1. MgO in Fm-3m, (110) surface, 17.9 Å film: PBE+D3 (remark: doubtful: it includes the strain energy of another functional's geometry) surface energy per unit area 2.62 J m⁻² [experiment: MgO (Fm-3m): mean surface energy = 1 J/m² (298 K, in vacuum or inert gas)]
2. CdSeTeZn in R3m, (11-20) surface, 6.6 Å thick: SevenNet-l3i5 (machine-learned potential) surface energy per unit area 0.27 J m⁻²